Simulation summary

r2SCAN gives triclinic Ba₃Al₂(PO₄)₄ [P1̄] a ⟨V_Bader⟩(Ba) of 24.3 Å^3, a ⟨V_Bader⟩(Al) of 3.5 Å^3, a ⟨V_Bader⟩(P) of 2.8 Å^3 and a ⟨V_Bader⟩(O) of 16.4 Å^3.
r2SCAN+rVV10 predicts that monoclinic Sr₃Ce₂HfAs₆ [C2/m] has a ⟨V_Bader⟩(Sr) of 19.6 Å^3, a ⟨V_Bader⟩(Ce) of 20.4 Å^3, a ⟨V_Bader⟩(Hf) of 15.1 Å^3 and a ⟨V_Bader⟩(As) of 34.8 Å^3.
r2SCAN predicts that CuSnAs2 [I-42d] has a ⟨V_Bader⟩(Cu) of 15.8 Å^3, a ⟨V_Bader⟩(Sn) of 25.0 Å^3 and a ⟨V_Bader⟩(As) of 27.2 Å^3.
r2SCAN predicts that cubic AuInGa [F4̄3m] has a ⟨V_Bader⟩(Au) of 25.6 Å^3, a ⟨V_Bader⟩(In) of 20.5 Å^3 and a ⟨V_Bader⟩(Ga) of 18.4 Å^3.
r2SCAN+rVV10 gives monoclinic KNaN [C2/m] a ⟨V_Bader⟩(K) of 23.8 Å^3, a ⟨V_Bader⟩(Na) of 46.8 Å^3 and a ⟨V_Bader⟩(N) of 17.3 Å^3.
r2SCAN predicts that Zr2FeCoIr2Al2 [P-4m2] has a ⟨V_Bader⟩(Zr) of 11.9 Å^3, a ⟨V_Bader⟩(Fe) of 14.9 Å^3, a ⟨V_Bader⟩(Co) of 14.8 Å^3, a ⟨V_Bader⟩(Ir) of 26.2 Å^3 and a ⟨V_Bader⟩(Al) of 6.8 Å^3.
r2SCAN+rVV10 gives trigonal Sn₂Sb₂Se₅ [P3̄m1] a ⟨V_Bader⟩(Sn) of 22.9 Å^3, a ⟨V_Bader⟩(Sb) of 23.2 Å^3 and a ⟨V_Bader⟩(Se) of 30.2 Å^3.
r2SCAN predicts that tetragonal SrCaIr₂Si₂ [P4mm] has a ⟨V_Bader⟩(Sr) of 22.6 Å^3, a ⟨V_Bader⟩(Ca) of 16.9 Å^3, a ⟨V_Bader⟩(Ir) of 22.4 Å^3 and a ⟨V_Bader⟩(Si) of 23.9 Å^3.
r2SCAN predicts that Sr2ZnGe3 [Fmmm] has a ⟨V_Bader⟩(Sr) of 20.2 Å^3, a ⟨V_Bader⟩(Zn) of 21.1 Å^3 and a ⟨V_Bader⟩(Ge) of 28.6 Å^3.
r2SCAN predicts that BaScF5 [Immm] has a ⟨V_Bader⟩(Ba) of 26.1 Å^3, a ⟨V_Bader⟩(Sc) of 8.2 Å^3 and a ⟨V_Bader⟩(F) of 17.8 Å^3.
r2SCAN gives cubic FeIrCuGa [F4̄3m] a ⟨V_Bader⟩(Fe) of 10.3 Å^3, a ⟨V_Bader⟩(Ir) of 19.6 Å^3, a ⟨V_Bader⟩(Cu) of 11.3 Å^3 and a ⟨V_Bader⟩(Ga) of 11.3 Å^3.
r2SCAN predicts that monoclinic Sr₈IrIn₂ [C2/m] has a ⟨V_Bader⟩(Sr) of 26.8 Å^3, a ⟨V_Bader⟩(Ir) of 63.4 Å^3 and a ⟨V_Bader⟩(In) of 70.1 Å^3.
r2SCAN gives orthorhombic LuNiGe₂ [Immm] a ⟨V_Bader⟩(Lu) of 14.6 Å^3, a ⟨V_Bader⟩(Ni) of 14.3 Å^3 and a ⟨V_Bader⟩(Ge) of 19.2 Å^3.
r2SCAN gives rhombohedral MnCo₂NiGa₄ [R3̄m] a ⟨V_Bader⟩(Mn) of 11.5 Å^3, a ⟨V_Bader⟩(Co) of 12.6 Å^3, a ⟨V_Bader⟩(Ni) of 12.2 Å^3 and a ⟨V_Bader⟩(Ga) of 12.6 Å^3.
r2SCAN predicts that hexagonal Zr₆PtIn₂ [P6̄2m] has a ⟨V_Bader⟩(Zr) of 19.0 Å^3, a ⟨V_Bader⟩(Pt) of 28.5 Å^3 and a ⟨V_Bader⟩(In) of 29.2 Å^3.
r2SCAN predicts that hcp Hf [P63/mmc] has a ⟨V_Bader⟩(Hf) of 22.3 Å^3.
r2SCAN predicts that tetragonal Ti₂MnCo [P4/mmm] has a ⟨V_Bader⟩(Ti) of 9.7 Å^3, a ⟨V_Bader⟩(Mn) of 15.8 Å^3 and a ⟨V_Bader⟩(Co) of 16.7 Å^3.
r2SCAN predicts that orthorhombic Co₃PdPt₄ [Cmmm] has a ⟨V_Bader⟩(Co) of 10.1 Å^3, a ⟨V_Bader⟩(Pd) of 14.1 Å^3 and a ⟨V_Bader⟩(Pt) of 16.8 Å^3.
r2SCAN gives tetragonal La₂Ni₄Sn₃Ge [P4̄m2] a ⟨V_Bader⟩(La) of 22.0 Å^3, a ⟨V_Bader⟩(Ni) of 16.2 Å^3, a ⟨V_Bader⟩(Sn) of 22.4 Å^3 and a ⟨V_Bader⟩(Ge) of 19.6 Å^3.
r2SCAN gives tetragonal Sc₄MoRu₅ [P4/mmm] a ⟨V_Bader⟩(Sc) of 9.9 Å^3, a ⟨V_Bader⟩(Mo) of 14.0 Å^3 and a ⟨V_Bader⟩(Ru) of 21.2 Å^3.
r2SCAN gives orthorhombic Ca₆Ge₅N₂ [Pmmn] a ⟨V_Bader⟩(Ca) of 14.5 Å^3, a ⟨V_Bader⟩(Ge) of 31.1 Å^3 and a ⟨V_Bader⟩(N) of 19.4 Å^3.
r2SCAN gives tetragonal Ca₅Ag₄Zn [P4/mmm] a ⟨V_Bader⟩(Ca) of 15.2 Å^3, a ⟨V_Bader⟩(Ag) of 34.9 Å^3 and a ⟨V_Bader⟩(Zn) of 33.3 Å^3.
r2SCAN predicts that orthorhombic Pt₅In₃ [Cmmm] has a ⟨V_Bader⟩(Pt) of 18.8 Å^3 and a ⟨V_Bader⟩(In) of 13.8 Å^3.
r2SCAN+rVV10 gives I-copper tungsten sulfide a ⟨V_Bader⟩(Cu) of 13.2 Å^3, a ⟨V_Bader⟩(W) of 14.1 Å^3 and a ⟨V_Bader⟩(S) of 26.6 Å^3.
r2SCAN gives Pd5AuSn4 [Immm] a ⟨V_Bader⟩(Pd) of 18.4 Å^3, a ⟨V_Bader⟩(Au) of 24.4 Å^3 and a ⟨V_Bader⟩(Sn) of 18.9 Å^3.
r2SCAN+rVV10 gives CsRbNa2I4 [P2/m] a ⟨V_Bader⟩(Cs) of 39.9 Å^3, a ⟨V_Bader⟩(Rb) of 30.8 Å^3, a ⟨V_Bader⟩(Na) of 10.8 Å^3 and a ⟨V_Bader⟩(I) of 59.7 Å^3.
r2SCAN+rVV10 predicts that Cs2AsS5 [P-1] has a ⟨V_Bader⟩(Cs) of 38.3 Å^3, a ⟨V_Bader⟩(As) of 14.9 Å^3 and a ⟨V_Bader⟩(S) of 32.0 Å^3.
r2SCAN+rVV10 predicts that orthorhombic Sr₅Al₂Bi₆ [Pbam] has a ⟨V_Bader⟩(Sr) of 21.2 Å^3, a ⟨V_Bader⟩(Al) of 16.2 Å^3 and a ⟨V_Bader⟩(Bi) of 51.4 Å^3.
r2SCAN+rVV10 predicts that tetragonal magnesium indium telluride [I4̄] has a ⟨V_Bader⟩(Mg) of 7.7 Å^3, a ⟨V_Bader⟩(In) of 24.5 Å^3 and a ⟨V_Bader⟩(Te) of 47.4 Å^3.
r2SCAN gives Ba2YAg5S6 [C2/m] a ⟨V_Bader⟩(Ag) of 20.0 Å^3, a ⟨V_Bader⟩(Ba) of 26.0 Å^3, a ⟨V_Bader⟩(Y) of 14.8 Å^3 and a ⟨V_Bader⟩(S) of 26.5 Å^3.
r2SCAN predicts that BaCa3Ga2 [Cmmm] has a ⟨V_Bader⟩(Ba) of 44.4 Å^3, a ⟨V_Bader⟩(Ca) of 20.8 Å^3 and a ⟨V_Bader⟩(Ga) of 56.2 Å^3.
r2SCAN predicts that orthorhombic RbAg(HF₂)₂ [I222] has a ⟨V_Bader⟩(Rb) of 24.1 Å^3, a ⟨V_Bader⟩(Ag) of 22.3 Å^3, a ⟨V_Bader⟩(H) of 0.9 Å^3 and a ⟨V_Bader⟩(F) of 15.6 Å^3.